Compound; Symmetry; Case; lab value; Theory; Remark; Result
Ti1 W6; C2/m; (110) surface, 8.6 Å film; -; PBEsol; -; theoretical energy band gap 0.00 eV
K1 Sb1 Se2; P2/c; -; -; PBEsol; -; reciprocal of the direction-averaged inverse hole effective mass 1.306 m_0
Pt2 S3 Se3 Sn2 Te2; Pm; -; -; PBE; doubtful: it includes the strain energy of another functional's geometry; ΔEf -0.32 eV/atom
Hf3Co3Ge2Si; P-6; -; -; MACE-MPA-0 (machine-learned potential); -; cell volume per atom 15.0 Å3/atom
Ge3 N8 Si3; R3; neutral Si vacancy, 28-atom cell, from the pure elements; -; PET-OMat-S+D3(BJ) (machine-learned potential); -; formation energy 10.11 eV
S4 Se2 W3; Cm; -; -; GFN1-xTB (tight binding); -; bulk elastic modulus 62 GPa
GeSi4; Cm; neutral Ge vacancy (site 2 of 2), 30-atom cell, Ge-rich; -; PBEsol; -; formation energy 3.29 eV
alpha-quartz GeO2; -; (0001) surface, 5.7 Å film; -; PBE+D3; -; surface energy 1.71 J m-2
In2GaP2As; P3m1; -; -; PBEsol; -; "unit cell dimension a 4.091 Å; lattice constant c 20.27 Å"
B4 Co1 Fe3 Y2; C222; -; -; PBEsol; -; "crystal density 6.320 g cm⁻³; avg. NN distance rNN 2.162 Å; unit cell dimension a 5.058 Å; lattice parameter b 9.194 Å; lattice constant c 5.057 Å; average distance between Co and its 4 nearest neighbours 1.983 Å"
O4 Sn1 W1; I41md; (110) surface, 9.5 Å film; -; r2SCAN+D3(BJ); -; electron affinity (EA) 4.21 eV
C2 Ge1 Si1; I-42d; (110) surface, 11.1 Å film, hydrogen-capped; -; PBEsol; -; electron affinity (EA) 2.84 eV
CdCl2; -; neutral Cd vacancy in a sheet, 36-atom cell; -; HSEsol; -; "total spin moment per cell 2 Bohr magnetons; max. atomic spin moment ms 0.185 Bohr magnetons"
Hf1 Si4 Ti1; P2/c; (001) surface, 12.1 Å film; -; PBEsol; -; surface energy 2.02 J m-2
Cd2 S1 Te2 Zn1; P3m1; In substitutional on Zn, 1 in 4; -; PBEsol; -; "unit cell dimension a 4.369 Å; lattice constant c 10.71 Å; average nearest-neighbor distance at the 4-coordinate dopant site 2.830 Å; ΔV_atom/V_atom 3.121 %"
C1 N1 Zr2; P4/mmm; (110) surface, 7.0 Å film; -; WC; -; density of states within about 0.2 eV of the Fermi energy 0.284 states/eV per atom
Cu3 K1 S2; C2/m; -; -; PET-MAD-S 1.6 (machine-learned potential); -; ΔEf -0.60 eV/atom
Pb2SSe; P4/nmm; neutral Pb-on-Se antisite, 32-atom cell, from the pure elements; -; PBEsol; -; formation energy 2.80 eV
C1 Fe2 Si1 Th1; Cmcm; -; -; PBEsol; -; theoretical energy band gap 0.00 eV
Pd; Fm-3m; (111) surface, 11.4 Å film; Pd (fcc, Fm-3m): mean surface energy 2.1 J/m²; MEAM (force field); -; surface energy 1.43 J m-2
WTeSe; C2/m; sheet, 1 layer; -; PBE+D3(BJ); -; "avg. NN distance rNN 2.597 Å; distance between the outermost atomic planes 3.790 Å; unit cell dimension a 3.389 Å; lattice parameter b 5.845 Å"
Br5 Cs2 I1 Li1 Sb1; Cm; -; -; PET-OMat-S (machine-learned potential); -; cell volume per atom 41.2 Å3/atom
Ge1 O4 Sn1; I41md; -; -; PBE; doubtful: it includes the strain energy of another functional's geometry; ΔEf -1.40 eV/atom
Ba1 O6 Pb1 Sn1 Zr1; F-43m; -; -; WC; -; cell volume per atom 14.0 Å3/atom
Al3 Ni1; Pm-3m; (111) surface, 13.3 Å film; -; r2SCAN+rVV10; doubtful; density of states within about 0.2 eV of the Fermi energy 0.354 states/eV per atom
Co3 Pd1; Imm2; (100) surface, 5.1 Å film; -; SevenNet-l3i5 (machine-learned potential); -; surface energy 2.23 J m-2
Ge3 O8 Si1; C2; neutral O vacancy (site 4 of 4), 24-atom cell, from the pure elements; -; PBE; -; formation energy 2.96 eV
Ge4 Hf1 O16 Si1 Sn2; P1; -; -; PBEsol; -; ΔEf -1.91 eV/atom
Cu2 Ni1; C2/m; -; -; SevenNet-l3i5 (machine-learned potential); -; ΔEf 0.00 eV/atom
Cl1 Cu2 N2 Sc1; P-6m2; neutral Cl antisite on the N site, 24-atom cell; -; PBEsol; -; "average outward movement of the atoms coordinating the defect site 0.265 Å; largest host-atom relaxation distance 0.436 Å"
Mn1 Pd4 Zn1; P21/m; -; -; LDA; not the ground state; "density of states within about 0.4 eV of the Fermi energy 0.442 states/eV per atom; spin polarisation in the vicinity of the Fermi level 5.30 %; max. atomic spin moment ms 3.994 Bohr magnetons"
Si6Sn3GeC2; P3; -; -; PET-MAD-S 1.6 (machine-learned potential); -; cell volume per atom 19.2 Å3/atom